At the r2SCAN level, substitutional S on the O site (SO) in monoclinic hafnium oxide (P2<sub>1</sub>/c) (charge state -1, 3-fold coordinated O site, C1 symmetry) shows an average distance between the defect S atom and 2 neighboring Hf atoms of 2.373 Å and a total spin magnetic moment of 1 μ_B.